First-principles data

Compound  Case  Functional  Remark  Infrared intensity I_⊥ (per cell, field perpendicular to the surface plane) [km/mol]
hydroxylated (0001) surface of α-Al2O3 at a bridging OH coverage of 15.3 nm⁻²  band of the bend of OH bonded to two Al (the 3rd highest in wavenumber of 4 such; 4 modes per cell) at the reacting site after the step O-H* + MoCl5 → O-MoCl4* + HCl, in-plane cell area of 1.4 nm²  r2SCAN+rVV10  not checked against measurements; the product may have lower forms  81
α-cristobalite SiO2(101) with 4.9 single silanols per nm²  band of the O-H stretch of OH bonded to Hf (the lower in wavenumber of 2 such; one mode per cell) at the reacting site after the step O-HfCl2(OH)* + H2O → O-HfCl(OH)2* + HCl (earlier: HfCl4 binds at O-H and loses Cl as HCl, then H2O replaces the grafted group's Cl with OH, releasing HCl), 1.6 nm² cell  rev-vdW-DF2  not checked against measurements; the product may have lower forms  20
otherwise hydrogen-terminated Si(110) surface  band of the antisymmetric deformation of CH3 bonded to Ge (2 modes per cell) at the reacting site before the step CH3* + H* → CH4(g) (at two bonded surface atoms (Ge-CH3 and Ge-H)), in-plane cell area of 1.3 nm²  PBEsol  not checked against measurements  3.7
bare Ru(0001)  band of the Co-C stretch of C bonded to Co, O and three Ru (one mode per cell) at the reacting site after the step CoCp(CO)2 → Co(C5H5)(CO)* + CO*, 1.0 nm² cell  rev-vdW-DF2  not checked against measurements; the product may have lower forms  9.8
(0001) surface of β-Si3N4 bearing 6.0 NH2 and 6.0 NH per square nanometer  band of the antisymmetric N-H stretch of NH2 bonded to Mo (mixed with the antisymmetric N-H stretch of weakly hydrogen-bonded NH2 bonded to Si; one mode per cell) at the reacting site after the step N-MoF5* + NH3 → N-MoF4(NH2)* + HF (earlier: MoF6 binds at N-H and loses F as HF; one surface proton had also moved), in-plane cell area of 1.5 nm²  rev-vdW-DF2  not checked against measurements; the product may have lower forms  5.2
bare (111)-oriented Ir  band of the bend of IrH bonded to 9 Ir and Si (the higher in wavenumber of 2 such; one mode per cell) at the reacting site after the step SiH3* → SiH2* + H* (earlier: SiH4 dissociates at its bond to H), in-plane cell area of 1.0 nm²  r2SCAN+rVV10  not checked against measurements; one H had left the Si atom beforehand, which the equation doesn't show; the product may have lower forms  0.5
bare (110) surface of InP  band of the Hf-Cl stretch of Cl bonded to Hf (one mode per cell) at the reacting site after the step HfCl4 → HfCl3* + Cl*, in-plane cell area of 1.5 nm²  PBEsol  not checked against measurements; the product may have lower forms  25
AlN(10-10), with one NH2 on each top Al and one H on each top N  band of the wag of NH2 bonded to Al (mixed with the rock of NH2 bonded to Al; the higher in wavenumber of 2 such; one mode per cell) at the reacting site after the step N-H* + HfCl4 → N-HfCl3* + HCl, 0.9 nm² cell  r2SCAN+rVV10  not checked against measurements; noisy force constants; the product may have lower forms  2.0